DFT results

formula, symmetry, case, theory, ⁶⁹Ga quadrupolar coupling constant CQ [MHz], net spin within the atom's Voronoi cell [electrons]
wurtzite GaN, P63mc, "F on N's site next to Mn on Ga's site, charge +2, spin 2, about Cs symmetry, nucleus: Ga with 4 N at 1.93 to 1.97 Å, 3.02 Å from the atom with the most spin, mean of 2 alike", r2SCAN on HSE06 geometries, 9.53, 0.012
β-Ga2O3, -, "Be-for-Ga substitution neighboring a Zr-for-Ga substitution, charge +1, spin 1/2, on the Ga site with 4 O at a mean 1.84 Å and the Ga site with 6 O at a mean 2.00 Å, about C1 symmetry, nucleus: Ga with 4 O at 1.83 to 1.88 Å, 3.35 Å from the atom with the most spin", r2SCAN on HSE06 geometries, 21.2, 0.000